{"formula": "Si host + 1 B + 1 Si (config. 382817)", "xc": "PBEsol", "energy from the start [eV]": -0.46}